When N_O near the a-HfO$_2$/a-InGaZn$_4$O$_7$ interface (in the amorphous InGaZn$_4$O$_7$, 2.7 Å away from interface 1) is calculated with HISS (remark: one site in one model; shallow levels aren't counted; includes a wider rearrangement of the stack), the stable charge with the Fermi level at the VBM of amorphous InGaZn4O7 is 3 e and the stable charge with the Fermi level at the CBM of amorphous InGaZn4O7 is -1 e.